First-principles data

We ran TM on TiSHCl (R3m) (+1.6% biaxial strain in the (0001) plane, other dimensions held) and found that its electron effective mass is 1.99 m_0. We ran DFT (PBEsol) on BiCu2SbS2Cl4 (Amm2, orthorhombic) and found that its electron effective mass is 0.40 m_0. When Sn2Zn2SeTe3 (P3m1) is calculated with rev-vdW-DF2, the electron effective mass is 0.46 m_0. We ran DFT (PBEsol) on Zn3STe2 (P3m1, trigonal) (remark: doubtful: the gap is so narrow that the bands may be inverted) and found that its electron effective mass is 0.11 m_0. When MgB2GeN4 (I-42m, tetragonal) is calculated with SG4, the electron effective mass is 0.58 m_0. When C16H22Br6F2N2Si (P-1, triclinic) is calculated with HSE06+D3, the electron effective mass is 2.02 m_0. When Ge4SO7 (R3, rhombohedral) is calculated with DFT (PBEsol), the electron effective mass is 0.32 m_0. We ran SOGGA on Sn2Pb5Te7 (Immm, orthorhombic) (remark: doubtful) and found that its electron effective mass is 0.12 m_0. When Bi2CuAuO2Se2 (P-4m2, tetragonal) is calculated with DFT (r2SCAN), the electron effective mass is 0.20 m_0. When ordered Ga0.2Al0.8P0.4As0.6 (R3m, rhombohedral) is calculated with AK13 (remark: doubtful), the electron effective mass is 0.22 m_0. When VCu2NaS4 (P-42m, tetragonal) is calculated with hybrid DFT (HSE06) (remark: doubtful), the electron effective mass is 2.85 m_0. When NO2 (P-1, triclinic) (P = 3 GPa) is calculated with AK13 (remark: doubtful), the electron effective mass is 4.11 m_0. When B2PAs (I-42d, tetragonal) (uniaxial [001] strain of +1.6%) is calculated with DFT (r2SCAN), the electron effective mass is 0.29 m_0. When C2CdN2Se2 (P21/c) is calculated with TASK, the electron effective mass is 1.24 m_0. When CBr3F3Ge (C2/m, monoclinic) is calculated with r2SCAN+rVV10, the electron effective mass is 1.67 m_0. We ran hybrid DFT (HSE06) on MgB4 (Pnma) and found that its electron effective mass is 0.44 m_0. When InLi2ICl2 (I-42m, tetragonal) is calculated with rMS-RPBEl, the electron effective mass is 0.92 m_0. We ran hybrid DFT (HSE06) on FeLiBr2I2 (C2, monoclinic) (under biaxial strain of -1.5% in the (001) plane) and found that its electron effective mass is 7.55 m_0. When tetragonal perovskite SnSrO3 (under biaxial strain of +3% in the (001) plane) is calculated with N12, the electron effective mass is 0.29 m_0. When ordered Cd0.75Hg0.25S (R3m, rhombohedral) is calculated with DFT (PBEsol), the electron effective mass is 0.06 m_0. When VInO4 (I41/a, tetragonal) ([100], [001] shear strain component = +1.5%) is calculated with DFT (r2SCAN), the electron effective mass is 1.15 m_0. When AuPO2 (Pm, monoclinic) is calculated with r2SCAN+rVV10 (remark: doubtful: the gap is so narrow that the bands may be inverted), the electron effective mass is 0.79 m_0. When TiSHI (R3m) is calculated with r2SCAN+D3(BJ), the electron effective mass is 1.29 m_0. We ran HSE06+D3(BJ) on C8H18N2Te4 (C2/m, monoclinic) and found that its electron effective mass is 1.20 m_0.